Calculated properties

## K3La3USe8 in R-3m, #166
r2SCAN+rVV10 results
total magnetic moment per atom: 0.00 μB per atom

## Rb2LiGdI6 in Fm-3m, #225
r2SCAN+rVV10 results
total magnetic moment per atom: 0.70 μB per atom

## Zn3Ga2Cr12S24 in I-4m2, #119
DFT (r2SCAN) results
total magnetic moment per atom: 0.29 μB per atom

## AlCrNbO6 in P42nm
r2SCAN+U results
total magnetic moment per atom: 0.22 μB per atom